Simulation summary

| compound | space group | method | result |
|---|---|---|---|
| SrAgBiS3 | P21/m | r2SCAN+rVV10 | electron mass (along b) 0.18 m_e; electron mass (at 3° from a) 0.52 m_e; electron mass (at 3° from the normal to the ab plane) 8.4 m_e |
| Zn2AsI | I-42d | r2SCAN+rVV10 | electron mass (in the ab plane) 0.14 m_e; electron mass (along c) 0.16 m_e |
| CsDyMnCl6 | P312 | r2SCAN+U+rVV10 | electron mass (in the ab plane) 4.3 m_e; electron mass (along c) 22 m_e |
| NiAlW2O8 | P1 | r2SCAN+U | electron mass (at 2° from the normal to the bc plane) 5.5 m_e; electron mass (at 5° from the normal to the ab plane) 12 m_e; electron mass (at 5° from b) 30 m_e |
| Rh2Se2BrCl | Cm | r2SCAN+rVV10 | electron mass (at 9° from c) 0.33 m_e; electron mass (along b) 0.68 m_e; electron mass (at 9° from the normal to the bc plane) 1.3 m_e |
| LaAcCuO4 | I4mm | r²SCAN | electron mass (in the ab plane) 1.1 m_e |
| NaGdTiO4 | P4/nmm | r²SCAN | electron mass (in the ab plane) 0.61 m_e |
| BaPd2O3 | I41/amd | r²SCAN | electron mass (in the ab plane) 2.1 m_e; electron mass (along c) 0.62 m_e |
| MgZnMnF6 | P-31c | r2SCAN+U | electron mass (in the ab plane) 0.51 m_e; electron mass (along c) 0.56 m_e |
| KAgTeCl6 | P312 | r2SCAN+rVV10 | electron mass (in the ab plane) 2.6 m_e; electron mass (along c) 1.3 m_e |
| Ba(AsF3)(AsF6)2 | P212121 | r²SCAN | electron mass (along b) 2.2 m_e; electron mass (along c) 3.3 m_e; electron mass (along a) 8.7 m_e |
| Ba3TeO6 | R-3 | r²SCAN | electron mass (in the ab plane) 0.54 m_e; electron mass (along c) 1.0 m_e |
| Cs4SnSiSe6 | Cm | r2SCAN+rVV10 | electron mass (along b) 1.2 m_e; electron mass (normal to the ab plane) 1.4 m_e; electron mass (along a) 4.4 m_e |
| CuGaSnS4 | I-4 | r²SCAN | electron mass (in the ab plane) 0.23 m_e; electron mass (along c) 0.31 m_e |
| LiAc4CuO8 | Cmmm | r²SCAN | electron mass (along a) 0.93 m_e; electron mass (along c) 0.93 m_e |
| NaSm2IrO6 | P21/c | r²SCAN | electron mass (along b) 1.5 m_e; electron mass (at 9° from c) 15 m_e; electron mass (at 9° from the normal to the bc plane) 29 m_e |
| Cs2NiAuBr6 | I4/mmm | r2SCAN+U+rVV10 | electron mass (in the ab plane) 1.4 m_e; electron mass (along c) 3.9 m_e |
| KLiPb2Br6 | R3 | r2SCAN+rVV10 | electron mass (in the ab plane) 1.1 m_e; electron mass (along c) 0.79 m_e |
| Rb5AuO2S | P4/mmm | r2SCAN+rVV10 | electron mass (in the ab plane) 0.82 m_e; electron mass (along c) 2.0 m_e |
| Tl3Ce2PrS6 | C2/m | r2SCAN+rVV10 | electron mass (along a) 5.8 m_e; electron mass (normal to the ab plane) 7.9 m_e; electron mass (along b) 8.9 m_e |
| NaAgPuS3 | P21/m | r²SCAN | electron mass (at 3° from [101]) 3.3 m_e; electron mass (along b) 7.5 m_e; electron mass (at 17° from [10−1]) 25 m_e |
| CsRb3Bi2O5 | Cm | r²SCAN | electron mass (at 7° from [101]) 0.83 m_e; electron mass (at 8° from [10−1]) 1.4 m_e; electron mass (along b) 3.9 m_e |
| PdSi3P4 | I-42m | r²SCAN | electron mass (in the ab plane) 0.32 m_e; electron mass (along c) 2.1 m_e |
| Eu2Nb2O7 | C2/m | r²SCAN | electron mass (at 4° from a) 0.98 m_e; electron mass (at 4° from the normal to the ab plane) 3.5 m_e; electron mass (along b) 14 m_e |
| BaSr7Mn3Ti5O24 | Cm | r2SCAN+U | electron mass (along a) 0.33 m_e; electron mass (along b) 0.33 m_e |
| chromium disulfide | R3m | r2SCAN+rVV10 | electron mass (in the ab plane) 3.1 m_e; electron mass (along c) 8.4 m_e |
| Tb2OS2 | P21/c | r²SCAN | electron mass (along b) 1.3 m_e; electron mass (at 10° from c) 2.2 m_e; electron mass (at 10° from the normal to the bc plane) 13 m_e |
| BeIn2Br4 | P21/m | r2SCAN+rVV10 | electron mass (along b) 0.40 m_e; electron mass (at 20° from [10−1]) 0.45 m_e; electron mass (along [101]) 0.63 m_e |
| MgHfTeO6 | P-31c | r²SCAN | electron mass (in the ab plane) 0.51 m_e; electron mass (along c) 0.97 m_e |
| Rb2LiUSe4 | P2/m | r2SCAN+rVV10 | electron mass (along b) 3.5 m_e; electron mass (along a) 21 m_e |
| In2SnTe4 | I-4 | r2SCAN+rVV10 | electron mass (in the ab plane) 0.39 m_e; electron mass (along c) 0.22 m_e |
| Tl2CeMgSe4 | P2/m | r2SCAN+rVV10 | electron mass (along b) 13 m_e |